DFT results

amorphous Ga-Zn-O with Ga:Zn = 1:2, O atom (bonded to 1 Ga and 2 Zn; 2.35 Å from the defect) at interstitial H (charge -1; as a hydroxyl; nearest metals Zn at 2.3 Å, Zn at 2.4 Å, Zn at 2.4 Å, Zn at 2.7 Å and Ga at 2.9 Å) / HSE06 on r2SCAN geometries (remark: such values missed their lab check; a learned potential made the glass; it may ionize in a larger cell; metals trap two of the electrons, and in HSE06 such forms are almost never as stable as charge +1; includes a lasting rearrangement of the glass) / NQCC C_Q for ¹⁷O: 5.47 MHz
reaction 7 Al(C2H5)3(g) + ZrCl4(g) → ZrAl3(s) + 4 Al(C2H5)2Cl(g) + 13 C2H4(g) + 13/2 H2(g) / RPBE//rev-vdW-DF2 (remark: this method missed its lab check, putting depositions too far uphill) / electronic energy of reaction: 8.95 eV / reaction Gibbs energy at 200 °C with all gaseous species at partial pressures of 1 bar: -2.23 eV / reaction Gibbs energy at 300 °C with all gaseous species at partial pressures of 1 bar: -4.19 eV / reaction Gibbs energy at 400 °C with all gaseous species at partial pressures of 1 bar: -6.13 eV
ZrCl₄ on Pt(111) precovered with 0.25 ML O in fcc sites, (2×2) cell, undissociated, 0.94 molecules/nm² / r2SCAN+rVV10 (remark: a bond of the surface opens) / net atoms-in-molecules (Bader) charge on the adsorbate: 0.28 e / work function change upon adsorption: 0.25 eV
monoclinic HfO₂, complex of an In atom occupying a Hf lattice site and a Lu atom occupying a Hf lattice site, spin magnetic moments of 1 and 0 μB in charge states -1 and -2, respectively, metastable in charge state -2 / HISS + one-dimensional multiphonon theory with HSE06 coupling (remark: one charge is never the lowest (negative U); the pair isn't bound at some charges; the host also self-traps holes; from an extrapolated curve; near or past the s-wave limit, so it only shows fast capture; such values missed their lab check badly, and real capture can be far faster) / hole capture cross section by direct multiphonon emission at 300 K for the defect in charge state -2: 2.7e-12 cm²